B2 ScRh (Pm-3m) was studied in DFT (r2SCAN), where its resistivity at 300 K equals 3.6 μΩ cm.